Simulation summary

amorphous form of In2O3, O atom (bonded to 4 In at 2.06 to 2.37 Å), defect-free, melt-quenched sample 6 by HSE06 on r2SCAN geometries (remark: such values missed their lab check; a learned potential made the glass) -> quadrupole coupling C_Q of ¹⁷O 2.30 MHz
CN adlayer on Al-terminated NiAl(100), slab area 1.0 × 10⁻¹⁴ cm² per cell by RPBE//rev-vdW-DF2 (remark: not checked against measurements) -> mean formation energy per adsorbate (9.0 per nm², against CH4(g), NH3(g) and H2(g)) 2.67 eV
amorphous 4:1:1 indium-gallium-zinc oxide, O atom (bonded to 4 In; 3.43 Å from the defect) at an O vacancy (charge +2; the missing O was bonded to 4 In; nearest metals In at 2.0 Å, In at 2.3 Å, In at 2.5 Å, In at 2.6 Å and In at 3.1 Å) by DFT-r2SCAN (remark: not checked against measurements; a learned potential made the glass; includes a lasting rearrangement of the glass; without the cell's charged background, about 0.2 eV higher per unit of positive charge; with the core hole its sign may differ) -> initial-state O 1s binding-energy shift (relative to its element's mean in the defect-free film) 0.33 eV, initial-state O 1s binding-energy shift (relative to the same atom without the defect) 0.25 eV
InGaZnO4 in a low-density amorphous state at 5.24 g/cm³, O atom (neighbours Ga at 1.86 Å (which has 4 O), In at 2.19 Å (5 O), In at 2.33 Å (5 O), In at 2.36 Å (5 O)), quenched structure 5, no defects, broadening of 1 eV, energy axis shifted so the ZnO peak matches experiment by LAK with a full core hole on r2SCAN geometries (remark: such values missed their lab check; a learned potential made the glass) -> onset of the O K-edge absorption (where the cross-section reaches 0.25 Mb) 531.62 eV, centroid of the O K-edge absorption (over 528 to 548 eV) 538.45 eV, peak energy of the O K-edge absorption (1st of 3 peaks) 533.3 eV, peak energy of the O K-edge absorption (2nd of 3 peaks) 537.2 eV, peak energy of the O K-edge absorption (3rd of 3 peaks) 539.2 eV
gaseous IrH(chd), name: (1,3-cyclohexadiene)hydridoiridium by CCSD(T)//ωB97X-D3(BJ) (remark: not checked against measurements) -> vertical ionization energy 7.82 eV, adiabatic ionization energy 7.67 eV, vertical electron affinity 0.33 eV, adiabatic electron affinity 0.60 eV, anion vertical detachment energy 0.64 eV
an O vacancy in amorphous Ga-Zn oxide (Ga:Zn = 5:1), mean over sites by HSE06 (relaxed in HSE06) + transition-state theory with r2SCAN prefactors (remark: a learned potential made the glass; not checked against measurements; leaves out hops that are too fast for the theory, which lowers the mean) -> log10 of the lowest-barrier hop's rate per second (charge +2, the vacancy moves, at 100 °C) 3.5
amorphous In-Ga-Zn oxide (In:Ga:Zn = 3:2:1), O atom (bonded to 2 Ga and 1 Zn; 3.69 Å from the defect) at interstitial H (charge +1; as a hydroxyl; nearest metals Ga at 2.5 Å, In at 2.7 Å, Zn at 2.8 Å, Ga at 3.1 Å and In at 3.1 Å) by DFT-r2SCAN (remark: such values missed their lab check; a learned potential made the glass; includes a lasting rearrangement of the glass) -> quadrupole coupling C_Q of ¹⁷O 4.57 MHz, field-gradient asymmetry η 0.30
(2×1)-reconstructed Ge(100) surface with each dimer atom capped by a single Br, etch step (*Ge)2(*GeBr)GeBr + HCl(g) → (*Ge)2GeBrCl + *GeHBr (HCl breaking the Ge-Ge dimer bond), simulation box with 1.28 nm² in-plane area by r2SCAN+rVV10 -> Ge-Cl distance at the transition state (a bond that the reaction forms) 2.50 Å, Ge-H distance at the transition state (a bond that the reaction forms) 1.86 Å, Cl-H distance at the transition state (a bond that the reaction breaks) 1.47 Å, Ge-Ge distance at the transition state (a bond that the reaction breaks) 3.05 Å, lower bound on the transition state's imaginary frequency 636 cm-1